First-principles data

## Mn4Co3Ni (space group P4/mmm)
PBEsol results
E_form: 0.04 eV atom⁻¹

## ordered AuBr0.5I0.5 (space group P-42_1m, tetragonal), 0.5 GPa
HSE06+D3(BJ) results
calculated minimum direct energy gap: 2.633 eV

## Y2CuAgC (space group P4/mmm, tetragonal)
BEEF-vdW results
mean atomic volume: 19.3 Å^3/atom

## Ti2Nb2VFe (space group C2/m, monoclinic)
HSE06 results
density of states within about 0.4 eV of the Fermi energy: 0.548 states/eV per atom
maximum zone-centre vibrational frequency of the computational cell: 368.2 cm^-1
Ti2V3Fe–Ti2Nb3Fe mixing energy (R-3m endmembers as reference): 30.03 meV atom⁻¹

## PdCoO2 delafossite
HISS results
frequency of the lowest Γ-point optical mode (negative values denote imaginary frequencies): 176.9 cm^-1

## V3Cu2 (space group I4/mmm, tetragonal)
r2SCAN results
a: 3.012 Å
c-axis length: 13.83 Å
density: 7.411 g/cm^3
mean NN distance: 2.516 Å

## YCd2SbO6 (space group R3, rhombohedral)
HSE06 results
frequency of the lowest Γ-point optical mode (negative values denote imaginary frequencies): 88.40 cm^-1

## ordered AlP0.25As0.75 (space group R3m, rhombohedral), under biaxial strain of -1% in the (0001) plane
PBEsol results
strain energy Es: 2.406 meV atom⁻¹
mean in-plane stress σ∥ (positive = tensile): -1.702 GPa

## LaAuO2 (space group R-3m)
TM results
calculated energy band gap: 2.48 eV

## SrRu2GeAs (space group I4mm, tetragonal)
PBEsol results
remark: without LO-TO splitting
ω_max(Γ): 281 cm^-1

## BiTaSe4 (space group I4_1/a, tetragonal)
HISS+SOC results
remark: without LO-TO splitting
ω_max(Γ): 264 cm^-1

## NbZr2TiN4 (space group Pmm2, orthorhombic)
PET-OMat-S (machine-learned potential) results
frequency of the lowest Γ-point optical mode (negative values denote imaginary frequencies): 82.23 cm^-1

## ScCuSi (space group Cmcm, orthorhombic)
LDA results
density of states within about 0.4 eV of the Fermi energy: 0.490 states/eV per atom

## silicon dioxide (space group I-42d, tetragonal)
HSE06+BSE results
Eb (lowest direct exciton): 1.356 eV
refractive index at 589 nm including excitonic effects: 1.545
observed: SiO2 (quartz): refractive index 1.544 (at 589 nm, single tabulated index); SiO2 (α-quartz, P3121): exciton binding energy 0.6 eV (single crystal, approximate, absorption edge minus first exciton peak)

## MgHfNi2 (space group Fm-3m, cubic)
SOGGA results
density of states within about 0.2 eV of the Fermi energy: 0.656 states/eV per atom
mean magnitude of the group velocity on the Fermi surface: 5.155 10⁵ m/s
arithmetic mean of the Voigt and Reuss shear moduli: 59.99 GPa
polycrystalline Young's modulus (Hill): 157.6 GPa
C11: 197.8 GPa
C12: 112.5 GPa

## Ca2BiBr (space group R-3m)
optB88-vdW results
C13: 17.04 GPa
C33: 37.01 GPa
C44: 15.14 GPa
Voigt-Reuss-Hill Poisson ratio ν_VRH: 0.270
polycrystalline longitudinal elastic wave velocity vl: 3.193 km/s
polycrystalline shear wave velocity: 1.793 km/s